DFT results

formula	case	functional	remark	result
the reaction Rh(acac)(cod)* + O* → Rh(CH3C(O)CHC(CH2)O)(cod)* + OH* on Rh(100)	acac: acetylacetonate, cod: 1,5-cyclooctadiene	harmonic transition-state theory on r2SCAN+rVV10//rev-vdW-DF2	the same calculation in rev-vdW-DF2 missed its lab check on barriers	log10 of the forward rate constant in site⁻¹ s⁻¹ at 200 °C and unit coverages 3.1; log10 of the forward rate constant in site⁻¹ s⁻¹ at 300 °C and unit coverages 4.7; log10 of the forward rate constant in site⁻¹ s⁻¹ at 400 °C and unit coverages 5.9
(CH3)3CNH2* → CH3C(CH2)(CH3)NH2* + H* on Ir(111) precovered with 2.9 PF3/nm²	in-plane cell area 1.03 nm²	harmonic transition-state theory on optB88-vdW//rev-vdW-DF2	the same calculation in rev-vdW-DF2 missed its lab check on clean surfaces' barriers; may be too fast, as any rise to the separated fragments isn't counted	log10 k_fwd (s⁻¹) at 200 °C 3.0; log10 k_fwd (s⁻¹) at 300 °C 4.6; log10 k_fwd (s⁻¹) at 400 °C 5.7
reaction MoCp(CO)2(NO)* → Mo(cyclo[CCHCHCHCH])(CO)2(NO)* + H* on Mo(321) precovered with 10.8 H per nm²	in-plane cell area 1.67 nm²	harmonic transition-state theory on optB88-vdW//rev-vdW-DF2	the same calculation in rev-vdW-DF2 missed its lab check on clean surfaces' barriers; an adsorbed state may be short-lived; may be too fast, as any rise to the separated fragments isn't counted	log10 k_fwd (s⁻¹) at 200 °C -4.5; log10 k_fwd (s⁻¹) at 300 °C -1.6; log10 k_fwd (s⁻¹) at 400 °C 0.5
conversion of adsorbed H2O to adsorbed OH plus adsorbed hydrogen on Ru(10-15) covered beforehand by 2.2 TMM per nm²	1.35 nm² cell, tmm: trimethylenemethane	harmonic transition-state theory on rev-vdW-DF2	this method missed its lab check on clean surfaces' barriers; the layer rearranges into a lower form than its reference; the layer has a lower arrangement that the search missed; counts from the reactant's rearranged layer; the search may have missed a lower arrangement of the layer	log10 k_fwd (s⁻¹) at 200 °C 8.0; log10 k_fwd (s⁻¹) at 300 °C 8.8; log10 k_fwd (s⁻¹) at 400 °C 9.4